First-principles data

monoclinic Hg$_2$Cu$_3$S$_2$Cl$_3$ (C2/m, No. 12) / r2SCAN+rVV10 / energy above competing phases: 21 meV/atom
Cs2P4O11 (P1) / r²SCAN / energy above competing phases: -15 meV/atom
tetragonal Pt$_2$KP (P4/nmm, No. 129) / r²SCAN / energy above competing phases: -48 meV/atom
monoclinic La$_4$O$_4$SeS (C2/m, No. 12) / GGA-PBE / energy above competing phases: 5 meV/atom